First-principles data

Task: estimate the PBEsol result for Zn2Hf2SO5 (P1).
Answer: computed band gap 2.32 eV

Task: estimate the TASK result for cadmium indium tin nitride (CdIn2SnN4) (I-42m) (on the lattice of CdIn2GeN4).
Answer: computed band gap 0.42 eV

Q: What does HSE06 give for cesium copper bismuth chloride (CsCu2BiCl6) (R-3) (-2% uniaxial strain along [0001])?
A: The computed band gap is 3.46 eV.

In the lab, unstrained SiO2 (phase not stated) shows a band gap of 8.95 eV.
Q: What does PBE0 give for SiO2 (C2) (+0.75% uniaxial strain along [100])?
A: The computed band gap is 8.31 eV.